First-principles data

PBE0-D3(BJ) predicts that gaseous [ZnBr2]2 has a shortest Zn–Br bond distance between the central atom and a ligand of 2.231 Å, a longest Zn–Br distance from central atom to ligand of 2.415 Å, an intrinsic atomic orbital partial charge on the central zinc of 1.29 e, a QTAIM charge on the central Zn of 1.02 e and a central atom–central atom distance of 3.196 Å.